Within HSE12s, sulfur at the selenium position (3-fold site) in ScSe5 [Cmcm] (1 in 30) (remark: doubtful: the cells may differ in a second way, such as a distortion that only some of them made, so their differences needn't come from the stated change) is found to have a DOS near EF (about ±0.4 eV) of 0.321 states/eV per atom.
Within SCAN+rVV10, Mo3RuC2N2 [P-3m1] is found to have a DOS near EF (about ±0.4 eV) of 0.529 states/eV per atom.
epsilon-TaN [P-62m] was studied in r²SCAN+SOC, where its DOS near EF (about ±0.4 eV) equals 0.103 states/eV per atom.
Within r²SCAN+SOC, YZr2Pt9 [P4/mmm] is found to have a DOS near EF (about ±0.4 eV) of 0.363 states/eV per atom.
Vanadium at the tungsten position (next to 1 S and 5 Se) in TaW3S3Se5 [P1] (1 in 6) was studied in HSE06+D3(BJ), where its DOS near EF (about ±0.4 eV) equals 0.319 states/eV per atom.
Y2Sc3 [I4/mmm] was studied in DFT (LDA), where its DOS near EF (about ±0.4 eV) equals 1.718 states/eV per atom.
Silver at the aluminum position in Pt3Al [I4/mcm] (1 in 8) was studied in DFT-PBEsol, where its DOS near EF (about ±0.4 eV) equals 0.647 states/eV per atom.
Within hybrid DFT (HSE06), a neutral boron-on-aluminum antisite in Fe6Al2B [P-62m] (27-atom cell) is found to have a DOS near EF (about ±0.4 eV) of 0.262 states/eV per atom, a degree of spin polarisation around EF of -47.78 %, a total spin magnetic moment of the cell of 46.76 μB and a largest on-site spin moment of 2.969 μB.
Sulfur at the chlorine position in Rb2NbCl6 [Fm-3m] (1 in 24) was studied in DFT-PBEsol, where its DOS near EF (about ±0.4 eV) equals 0.671 states/eV per atom.
Within optPBE-vdW, Y3Pt2Ni [P4/mmm] is found to have a DOS near EF (about ±0.4 eV) of 0.611 states/eV per atom, a shear modulus (VRH average) of 38.16 GPa, a Young's modulus E in the Hill approximation of 101.7 GPa, a single-crystal elastic constant C11 of 156.2 GPa, a single-crystal elastic constant C12 of 74.63 GPa and a single-crystal elastic constant C13 of 72.13 GPa.
Within optB86b-vdW, a neutral tantalum-on-molybdenum antisite in TiTaMo2Co12 [P-6m2] (48-atom cell) is found to have a DOS near EF (about ±0.4 eV) of 1.029 states/eV per atom.
Within HISS, Mo4C3Si [Pmm2] is found to have a DOS near EF (about ±0.4 eV) of 0.248 states/eV per atom.
Within DFT (r2SCAN), vanadium at the titanium position in TiCu2 [Fd-3m] (1 in 8) is found to have a DOS near EF (about ±0.4 eV) of 0.762 states/eV per atom, a degree of spin polarisation around EF of 12.44 % and a largest on-site spin moment of 2.594 μB.
Copper at the aluminum position in AlB2 [P6/mmm] (1 in 8) was studied in DFT-PBEsol, where its DOS near EF (about ±0.4 eV) equals 0.126 states/eV per atom.
Within DFT (LDA), a neutral sulfur vacancy defect in Y8GeAs4S3 [R-3m] (32-atom cell) is found to have a DOS near EF (about ±0.4 eV) of 0.293 states/eV per atom.
A neutral magnesium-on-platinum antisite in MgPtPdAg [Pmmm] (32-atom cell) was studied in MS1, where its DOS near EF (about ±0.4 eV) equals 0.356 states/eV per atom.